Calculated properties

PBEsol on HSE06 geometries predicts that Re replacing Si in 4H-silicon carbide (space group #186) (4H polytype, q = +1, S = 1, Si(k) site, ≈C_3v) has a N↑ − N↓ summed over all C atoms of 0.39 electrons, a N↑ − N↓ summed over all Re atoms of 1.25 electrons and a N↑ − N↓ summed over all Si atoms of 0.36 electrons.